DFT results

Bi1 Co2 In1 Nb2 (I-42d, #122); r2SCAN shifted to the HSE06 gap; calculated excess of the optical onset over the energy gap 0.28 eV; energy at which direct absorption first reaches 10 per micrometre 1.74 eV; α_dir(589 nm) 67 per μm; η_max of an ideal 0.5 μm thick solar cell (direct transitions only) 26.3 %
As1 Au2 K1 S4 (I222, #23); r2SCAN+rVV10 shifted to the HSE06 gap; calculated excess of the optical onset over the energy gap 0.68 eV; energy at which direct absorption first reaches 10 per micrometre 2.81 eV; α_dir(589 nm) 0.48 per μm; η_max of an ideal 0.5 μm thick solar cell (direct transitions only) 15.2 %
Mn1 O2 Se2 Y2 (Cmc21, #36); r2SCAN shifted to the HSE06 gap; calculated excess of the optical onset over the energy gap 0.08 eV; energy at which direct absorption first reaches 10 per micrometre 2.79 eV; α_dir(589 nm) 0.00 per μm; η_max of an ideal 0.5 μm thick solar cell (direct transitions only) 7.8 %
K2 Pd3 S4 (Fddd, #70); r2SCAN shifted to the HSE06 gap; calculated excess of the optical onset over the energy gap 0.10 eV; energy at which direct absorption first reaches 10 per micrometre 2.43 eV; α_dir(589 nm) 0.00 per μm; η_max of an ideal 0.5 μm thick solar cell (direct transitions only) 15.5 %
LaPaV2O8 (I-4); r2SCAN shifted to the HSE06 gap; calculated excess of the optical onset over the energy gap 0.05 eV; energy at which direct absorption first reaches 10 per micrometre 1.60 eV; α_dir(589 nm) 16 per μm; η_max of an ideal 0.5 μm thick solar cell (direct transitions only) 28.6 %
Mo13 O33 (P1, #1); r2SCAN+U shifted to the HSE06 gap; calculated excess of the optical onset over the energy gap 0.05 eV; energy at which direct absorption first reaches 10 per micrometre 1.09 eV; α_dir(589 nm) 29 per μm; η_max of an ideal 0.5 μm thick solar cell (direct transitions only) 18.1 %
Ga2 I4 K1 Tl1 (P2/m, #10); r2SCAN+rVV10 shifted to the HSE06 gap; calculated excess of the optical onset over the energy gap 0.21 eV; energy at which direct absorption first reaches 10 per micrometre 3.30 eV; α_dir(589 nm) 0.00 per μm; η_max of an ideal 0.5 μm thick solar cell (direct transitions only) 11.0 %
F6 Fe1 Fr2 (I4/mmm, #139); r2SCAN+U shifted to the HSE06 gap; calculated excess of the optical onset over the energy gap 0.12 eV; energy at which direct absorption first reaches 10 per micrometre 4.21 eV; α_dir(589 nm) 0.00 per μm; η_max of an ideal 0.5 μm thick solar cell (direct transitions only) 3.7 %